| Formula | Symmetry | System | Method | Remark | Result |
|---|---|---|---|---|---|
| Cd1 Hg1 Se2 Sn4 Te4 | C2, No. 5 | - | DFT (PBEsol) | - | ρ_calc 7.178 g cm⁻³; mean nearest-neighbour distance 2.959 Å; a-axis lattice constant 7.438 Å; lattice parameter b 12.91 Å; c 7.403 Å; angle between the a and c axes of the conventional cell 108.5 degrees |
| Ag1 Ru1 Ti4 | P4/mmm, No. 123 | (110)-oriented surface, 8.5 Å thick | HSEsol | - | WF 4.13 eV |
| Li1 Mn2 Se6 Zr1 | P-3m1, No. 164 | Se_Mn[0], 30-atom host supercell | PBEsol+DMFT | - | highest long-lived on-site d-electron moment in the paramagnetic (PM) phase 3.834 μ_B; largest instantaneous d-shell magnetic moment 3.970 μ_B |
| CsCl-type CoSi | Pm-3m | W substituting for Co, 1 in 16 | vdW-DF-C09 | doubtful: it includes the strain energy of another functional's geometry | substitution energy E_sub 1.31 eV |
| As3 Ga6 In1 Sb4 | Imm2, No. 44 | - | HSE06 hybrid DFT | - | computed widest gap in the density of states around EF 0.496 eV; computed HOMO-LUMO energy gap ΔEHL 0.496 eV |
| Hf1 Se4 Te1 | C2/m, No. 12 | - | optB88-vdW | - | average electron effective mass 0.11 m_0 |
| Hf2 Se7 Te1 | Pm, No. 6 | - | PET-OMAD-S (machine-learned potential) | - | compression modulus 42 GPa |
| Pd3 S1 | Cmcm, No. 63 | Sb_Pd (10-fold site), 2.08% Sb substitution | DFT (PBEsol) | doubtful: the average over energy may be far from the value at the Fermi level itself, and can even change the other way | density of states within about 0.4 eV of the Fermi energy 0.529 states/eV per atom |